Within PBE0-D3(BJ)//ωB97X-D3(BJ), the gas-phase DEA pathway of SeCl(SH) with SeCl⁻ as the ionic fragment and SH as the neutral fragment (remark: not checked against measurements) is found to have a thermochemical threshold energy at 0 K of 0.10 eV.
the reaction H2* → 2 H* on Rh(111) precovered with 2.5 (Cp) per nm² (1.57 nm² cell) was studied in r²SCAN+rVV10//rev-vdW-DF2 (remark: the same calculation in rev-vdW-DF2 missed its lab check on clean surfaces' barriers; an adsorbed state may be short-lived; the slab's lower magnetic state isn't used; the top lies below the separated reactants or products), where its activation barrier from the adsorbed reactant equals -0.01 eV.
Within r²SCAN+rVV10, a substrate-free TiO2 film (tetragonal rutile, P42/mnm) with (110) orientation and 4 layers of cations (double-sided adsorption, 4 H2O per side per (2×1) cell of 38 Å²) (remark: not checked against measurements) is found to have an effective coordination number in cation layer 1 (counted from the surface, mean of both faces) of 5.8 and an effective coordination number in cation layer 2 (counted from the surface, mean of both faces) of 5.9.
An ordered monolayer of the alcohol C4H10O (R-OH → RO* + ½ H2, R = butyl) on clean Co(0001) (1-molecule cell, 3.81 molecules/nm²) was studied in rev-vdW-DF2 (remark: this kind of calculation missed its lab check), where its monolayer thickness (from the uncoated surface's top atom to the molecules', not counting H) equals 5.0 Å.
Within r²SCAN+rVV10//rev-vdW-DF2, the reaction CH3OH* → CH2OH* + H* on N/Ti-terminated TiN(100) (remark: the same calculation in rev-vdW-DF2 missed its lab check) is found to have an activation barrier from the adsorbed reactant of 1.53 eV and an energy of the transition state relative to the gas-phase reactant of 0.69 eV.
one Pd atom on suspended single-layer 1H-TaS2 with two vertically aligned S vacancies, one per face (transition-state structure for through-plane migration across the sheet) was studied in rev-vdW-DF2, where its distance from the sheet's mid-plane equals 0.00 Å, its Bader charge of Pd equals -0.78 e, its Hirshfeld moment of Pd equals 0.00 μB, its net spin moment equals 0 μB, its shortest Pd-Ta distance equals 2.44 Å and its deformation energy of the sheet equals 0.94 eV.
Within a collision-limit estimate on r²SCAN-D4//PBE0-D3(BJ), the gas-phase reaction BHBr2 → BHBr + Br (remark: not checked against measurements) is found to have a log10 of an upper bound on the high-pressure rate constant in s⁻¹ (200 °C) of -29.4, a log10 of an upper bound on the high-pressure rate constant in s⁻¹ (300 °C) of -21.4 and a log10 of an upper bound on the high-pressure rate constant in s⁻¹ (400 °C) of -15.7.
Ti(CH3CH(CH3)O)3 adsorbed on Si/Ti-terminated Ti5Si3(0001) was studied in rev-vdW-DF2 (remark: the program warned about an electronic state), where its shortest bond from adsorbate Ti to surface Ti equals 2.65 Å, its shortest bond from adsorbate Ti to surface Si equals 2.85 Å, its shortest bond from adsorbate O to surface Ti equals 2.06 Å, its C-C bond length within the adsorbate equals 1.52 Å, its Ti-O bond length within the adsorbate equals 1.99 Å and its C-O bond length within the adsorbate equals 1.46 Å.
Se-site N in free-standing InSe single layer was studied in dielectric-dependent range-separated hybrid r²SCAN (remark: such values missed their lab check), where its transition level above valence band (+1/0) equals 0.47 eV, its transition level below conduction band (+1/0) equals 2.70 eV, its transition level relative to the vacuum level (+1/0) equals -6.47 eV, its transition level above valence band (0/-1) equals 1.84 eV, its transition level below conduction band (0/-1) equals 1.34 eV and its transition level relative to the vacuum level (0/-1) equals -5.11 eV.
A Si atom (in C3H9Si; bonded to 3 C, and to O of the surface) of the adsorbed product of the step SiMe3(NMe2) → SiMe3* + NMe2* on bare monoclinic ZrO2(-111) (coverage 0.75 per nm²) was studied in HSE06 ΔSCF on r²SCAN+rVV10 geometries (remark: not checked against measurements; the product may have lower forms), where its core-level Si 2p3/2 binding-energy shift (relative to Si bonded to N and 3 C in gaseous SiMe3(NMe2)) equals 0.07 eV.
Within optB88-vdW//rev-vdW-DF2, Al(CH3CH(CH2)CH3)3I* → Al(CH3CH(CH2)CH3)3* + I* on the Al-terminated Al3Ta(110) surface (remark: this method puts whole depositions too far uphill) is found to have a reaction energy (each species adsorbed separately) of 0.05 eV.
Within r²SCAN with HSE06 band edges, a Mo interstitial (Mo_i) in cubic BN (remark: a lower state may be missing; not converged with the cell's size; less sure for a partly filled d or f shell; the host's gap may be too narrow) is found to have a transition level above valence band (+1/0) of 2.43 eV and a transition level below conduction band (+1/0) of 3.36 eV.
Within scalar-relativistic r²SCAN, a neutral Pd atom interacting with a neutral Cs atom in vacuum (lowest-energy spin-unrestricted solution found) is found to have a net number of unpaired spins (2.4 Å apart) of 1.
Within r²SCAN, YRh2Si (space group P63/mmc) (r2SCAN lattice parameters and atomic positions) is found to have a product ρλ of resistivity and mean free path (constant mean free path, along a) of 60.8 ×10⁻¹⁶ Ω m², a product ρλ of resistivity and mean free path (constant mean free path, along c) of 11.5 ×10⁻¹⁶ Ω m² and a product ρλ of resistivity and mean free path (constant mean free path, from the conductivity's mean over directions) of 25.1 ×10⁻¹⁶ Ω m².
O interstitial in an amorphous In-Zn mixed oxide (In:Zn = 1:3 by moles of metal) (at a site where it rests at charge 0 as a peroxide ion, with O bonded to Zn at 1.99 Å, In at 2.20 Å, In at 2.52 Å, and O bonded to Zn at 1.95 Å, In at 2.14 Å, Fermi level at the conduction band minimum, against ½O2) was studied in HSE06 (remark: a learned potential made the glass; not checked against measurements, and a related check on crystals missed; a single hole may be bound too weakly; one site in one model), where its formation energy (charge -1) equals 0.73 eV.
gaseous Cu(SiH2Cl) was studied in ωB97X-D3(BJ), where its dipole moment equals 4.49 D.
Within RPBE//rev-vdW-DF2, the HI adsorbate on the Al/Rh-terminated RhAl(110) facet (remark: the same calculation in rev-vdW-DF2 missed its lab check on binding energies; some starts fell apart, so it may be short-lived) is found to have a harmonic free energy of adsorption at 10 Pa (200 °C) of 0.93 eV, a harmonic free energy of adsorption at 10 Pa (300 °C) of 1.15 eV and a harmonic free energy of adsorption at 10 Pa (400 °C) of 1.36 eV.
Within r²SCAN+rVV10, layered hexagonal (held flat) AlN with compensating vacancies on 2.08% of the cation sites and compensating vacancies on 2.08% of the N sites (variable-cell relaxation to zero stress, Al47N47 supercell) is found to have a mean Bader charge of Al of 2.52 e and a mean Bader charge of N of -2.52 e.
Within DD-PBE0 on r²SCAN geometries, an extra La atom in H-free amorphous silicon oxycarbide with 9% C (net charge +3, Fermi energy at midgap, cell average over ground-state sites) (remark: not checked against measurements; the glass is a bond-switching model) is found to have a solution energy (against a free La atom) of -4.89 eV.
the gas-phase reaction RhHF2 → RhF + HF was studied in ωB97M(2)//PBE0-D3(BJ) (remark: not checked against measurements; spin-orbit coupling is treated only roughly; the program warned about an electronic state), where its reaction enthalpy at 298 K equals 75.6 kJ/mol.
Within r²SCAN, the intrinsic stacking fault on (111) in ZnTe (space group F-43m) (repeated every 49 Å) (remark: not checked against measurements; a shift away from the gap comes only from the repetition) is found to have a calculated band gap narrowing of 0.000 eV, a valence band edge relative to the perfect crystal's of 0.009 eV and a conduction band edge relative to the perfect crystal's of 0.008 eV.
Within GGA-PBEsol, Gd/Ta co-substituted Pca2₁ HfO2 (Gd on 6.25% of cation sites, Ta on 6.25% of cation sites) (fully relaxed at zero stress, one Hf28Gd2Ta2O64 special quasirandom structure, uniform switching path that exchanges the polar and spacer layers) (remark: not checked against measurements; another path to the same state is lower) is found to have a switching barrier of 77.5 meV per formula unit.
Within CCSD(T)//ωB97X-D3(BJ), gaseous S(NH2)2 (name: diamidosulfur) (remark: not checked against measurements) is found to have a vertical ionization energy of 9.20 eV and an adiabatic ionization energy of 8.14 eV.
A Ga atom (bonded to 5 O; 2.55 Å from the defect) at interstitial H (charge -1; as a hydroxyl; nearest metals Zn at 2.4 Å, Zn at 2.5 Å, Ga at 2.5 Å, Zn at 2.8 Å and In at 3.1 Å) in amorphous phase of In-Ga-Zn-O with 1:3:2 cation stoichiometry was studied in HSE06 on r²SCAN geometries (remark: such values missed their lab check; a learned potential made the glass; metals trap two of the electrons, and in HSE06 such forms are almost never as stable as charge +1; includes a lasting rearrangement of the glass), where its quadrupole coupling C_Q of ⁷¹Ga equals 14.7 MHz.